Computed values

When PbP in P-3m1 is calculated with r²SCAN+rVV10, the density is 8.239 g/cm³, the average distance from each atom to its closest neighbor is 2.768 Å, the a is 3.364 Å, the c is 9.795 Å and the ⟨d⟩ from the Pb site to its 4 NNs is 3.291 Å.
When FrKF2 in R-3m is calculated with r²SCAN, the density is 5.248 g/cm³, the average distance from each atom to its closest neighbor is 2.810 Å, the a is 4.057 Å, the c is 19.98 Å and the ⟨d⟩ from the F site to its 6 NNs is 2.881 Å.